Simulation summary

tetragonal YBiSe (space group P4/nmm, #129), (100) surface, 8.4 Å film by DFT (PBEsol) => ionization potential 4.58 eV
MgHg4SeTe4 (space group Imm2), (010) surface, 9.1 Å film by N12-SX => CBM depth below vacuum 3.99 eV
orthorhombic ScAlTa2O8 (space group Cmmm, #65), (100) surface, 9.7 Å film by HSEsol => calculated band-gap energy 1.51 eV
InGaN2 (space group Amm2), neutral N vacancy (site 4 of 5), 32-atom cell, from the pure elements by r2SCAN+D4 => ΔEf 3.26 eV
MgAu4CuAl2 (space group R-3m) by PET-OMAD-S (machine-learned potential) => B0 121 GPa
cubic TiNb2Mo (space group F-43m, #216) by r2SCAN+rVV10 => density of states within about 0.2 eV of the Fermi energy 1.468 states/eV per atom, mean magnitude of the group velocity on the Fermi surface 4.595 10⁵ m/s
Ca2Ag (space group Pnma), (110) surface, 7.1 Å film by DFT-LDA => E_vac − EF 3.18 eV
monoclinic BiRhBr6 (space group C2, #5), atomically thin sheet, 1 layer by DFT-LDA (remark: doubtful) => directionally averaged hole effective mass (harmonic mean) 4.195 m0
Mg4LaZn (space group Pmma), neutral Mg vacancy (next to 2 La, 8 Mg and 2 Zn), 24-atom cell, from the pure elements by OFR2 (remark: doubtful: it includes the strain energy of another functional's geometry) => ΔEf 1.27 eV
monoclinic KGeCl3 (space group P21/m, #11), Sb(Ge) center, 1 in 6 by r2SCAN+D3(BJ) => total spin moment per cell 1 Bohr magnetons, maximum local spin moment 0.256 Bohr magnetons
tetragonal Sr2RuRhGe2 (space group P-4m2, #115), neutral V(Sr) center, 24-atom cell, from the pure elements by HSE06 hybrid DFT (remark: doubtful: it includes the strain energy of another functional's geometry) => ΔEf 1.85 eV
YLuSc2O6 (space group R3), neutral O vacancy (site 2 of 2), 40-atom cell, from the pure elements by MACE-MPA-0+D3(BJ) (machine-learned potential) => ΔEf 6.57 eV
tetragonal ordered Zr0.8Ti0.2N (space group I4/m, #87), (110) surface, 20.1 Å film by DFT-LDA => E_vac − EF 2.75 eV
rhombohedral Ge2Si7C (space group R3m, #160), neutral V(Si) center (site 1 of 7), 30-atom cell, from the pure elements by DFT (PBEsol) (remark: doubtful: it relaxed to a cell whose proportions differ from the given one's by over 8%) => ΔEf 2.45 eV
monoclinic Pd13Pt2Au18 (space group C2, #5), far pair by DFT (PBEsol) => density of states within about 0.4 eV of the Fermi energy 0.795 states/eV per atom, energy of the pair relative to the two isolated defects 0.050 eV
hexagonal Y3RhPd2Sn3 (space group P-62m, #189), (10-10) surface, 19.5 Å film by r2SCAN meta-GGA => γ_surf 1.37 J/m²